1. amorphous Ge14Te73Se13: r²SCAN+rVV10 (remark: a learned potential made the glass) mass density ρm 5.402 g/cc, Young's modulus (Y) 19.528 GPa, average atomic coordination 2.420, bond length (mean) 2.692 angstrom, energy of formation 0.049 eV/atom
2. amorphous As35Se45S20: r²SCAN+rVV10 (remark: a learned potential made the glass) mass density ρm 3.954 g/cc, Young's modulus (Y) 14.064 GPa, average atomic coordination 2.357, bond length (mean) 2.372 angstrom, energy of formation -0.027 eV/atom
3. amorphous Si0.7Al0.13Zr0.09Y0.08O0.987N0.605: r²SCAN+rVV10 (remark: a learned potential made the glass) mean Born effective charge of aluminum 2.86 e, mean Born effective charge of nitrogen -2.32 e, mean Born effective charge of oxygen -1.98 e, mean Born effective charge of silicon 3.27 e, mean Born effective charge of yttrium 3.71 e, mean Born effective charge of zirconium 4.46 e
4. amorphous 62.4SiO2-14Al2O3-13.4B2O3-10.2ZnO (mol%): r²SCAN+rVV10 (remark: a learned potential made the glass) vL 5.50 km/s, transverse sound velocity 3.15 km/s
5. amorphous Ge35Sb14Se51: r²SCAN+rVV10 (remark: a learned potential made the glass) harmonic vibrational heat capacity per unit mass at 100 K 0.216 J/(g K), harmonic vibrational heat capacity per unit mass at 150 K 0.255 J/(g K), harmonic vibrational heat capacity per unit mass at 200 K 0.273 J/(g K), harmonic vibrational heat capacity per unit mass at 250 K 0.282 J/(g K), harmonic vibrational heat capacity per unit mass at 300 K 0.288 J/(g K), harmonic vibrational heat capacity per unit mass at 400 K 0.294 J/(g K)
6. amorphous La40O60, Ca(La): hybrid DFT (HSE06) (remark: this method missed its lab check; a learned potential made the glass) standard deviation of the site distribution of vertical levels for the 0 to -1 transition, referenced to the valence band top 0.16 eV
7. amorphous 88.7Ta2O5-11.3TeO2 (mol%): r²SCAN+rVV10 (remark: a learned potential made the glass) mass density ρm 7.326 g/cc, Young's modulus (Y) 83.235 GPa, mean coordination of the cations 5.476, bond length (mean) 1.950 angstrom, energy of formation -2.921 eV/atom
8. amorphous In40O60, La(In), mean over sites: hybrid DFT (HSE06) (remark: this method failed its lab check; a learned potential made the glass) (0/+) thermodynamic transition level above the valence band edge 0.69 eV, (0/+) thermodynamic transition level below the conduction band edge 1.43 eV
9. amorphous Sb19As9Te65Se7: r²SCAN+rVV10 (remark: a learned potential made the glass) dens. 5.68 g/cc
10. amorphous Si18Ga12Te70: a learned potential ρ_mass 4.734 g/cc, atomic number density 27.749 atoms/nm³, average coordination number Z 2.684
11. amorphous 42ZrO2-58TeO2 (mol%): r²SCAN+rVV10 (remark: a learned potential made the glass; this method failed its lab check; its conductivities tend to be low) κAF at 600 K 0.680 W m-1 K-1
12. amorphous 56.5HfO2-34.8BaO-8.7Al2O3 (mol%): r²SCAN+rVV10 (remark: a learned potential made the glass) harmonic vibrational heat capacity per unit mass at 500 K 0.350 J/(g K), harmonic vibrational heat capacity per unit mass at 600 K 0.360 J/(g K)
13. amorphous Al0.55Si0.45O1.05N0.45: r²SCAN+rVV10 (remark: a learned potential made the glass) Cahill minimum lattice thermal conductivity at 300 K 1.4 W m-1 K-1, Cahill-Pohl lower limit to the thermal conductivity at high T 1.9 W m-1 K-1, vL 8.25 km/s, transverse sound velocity 4.66 km/s
14. amorphous As22Te49S29: r²SCAN+rVV10 (remark: a learned potential made the glass) harmonic vibrational heat capacity per unit mass at 100 K 0.202 J/(g K), harmonic vibrational heat capacity per unit mass at 150 K 0.235 J/(g K), harmonic vibrational heat capacity per unit mass at 200 K 0.252 J/(g K), harmonic vibrational heat capacity per unit mass at 250 K 0.262 J/(g K), harmonic vibrational heat capacity per unit mass at 300 K 0.268 J/(g K), harmonic vibrational heat capacity per unit mass at 400 K 0.274 J/(g K)
15. amorphous Si67Sr20Al13 oxide: r²SCAN+rVV10 (remark: a learned potential made the glass) mass density ρm 2.877 g/cc, Young's modulus (Y) 70.999 GPa, mean coordination of the cations 4.573, bond length (mean) 1.944 angstrom, energy of formation -3.098 eV/atom
16. amorphous Si33.33O66.67, C(O): hybrid DFT (HSE06) (remark: this method missed its lab check; a learned potential made the glass; HSE06 spreads holes too much in silica) standard deviation of the site distribution of vertical levels for the +2 to +1 transition, referenced to the valence band top 0.34 eV, standard deviation of the site distribution of vertical levels for the +1 to 0 transition, referenced to the valence band top 0.36 eV, standard deviation of the site distribution of vertical levels for the 0 to +1 transition, referenced to the valence band top 0.15 eV, standard deviation of the site distribution of vertical levels for the 0 to -1 transition, referenced to the valence band top 0.13 eV, standard deviation of the site distribution of vertical levels for the -1 to 0 transition, referenced to the valence band top 1.15 eV, standard deviation of the site distribution of vertical levels for the -2 to -1 transition, referenced to the valence band top 1.09 eV